Calculated properties

LiAsSe2 (R-3m)
functional: PBEsol
remark: doubtful
hole effective mass mh* harmonically averaged over directions: 0.304 m_0